| formula | case | theory | remark | result |
|---|---|---|---|---|
| bare Pnma-NiSi(010) (shortest cell edge along b) | Cl atom (in CH3Cl2Si; bonded to Si) of reacted SiMeCl3 (split into CH3Cl2Si (on Ni and Si) and Cl (on Si)), surface concentration Γ = 0.89 nm⁻² | r2SCAN ΔSCF on r2SCAN+rVV10 geometries | not checked against measurements; the thin slab distorts; the surface is metastable, as it has a lower form; other products may be lower | core-level Cl 2p3/2 binding-energy shift (relative to Cl bonded to Si in gaseous SiMeCl3, after adding the adsorbate-free surface's work function) -2.06 eV; initial-state part of the Cl 2p3/2 shift (relative to Cl bonded to Si in gaseous SiMeCl3, after adding the adsorbate-free surface's work function) 0.08 eV; final-state (screening) part of the Cl 2p3/2 shift (relative to Cl bonded to Si in gaseous SiMeCl3, after adding the adsorbate-free surface's work function) -2.14 eV |
| one Al atom on free-standing monolayer 1H-WS2 with two S vacancies, one in each face and as close as they can be | - | HSE06+rVV10 on r2SCAN+rVV10 geometries | not checked against measurements; assumes that the spin changes freely | Eb for penetration through the sheet, from the landing site 2.89 eV |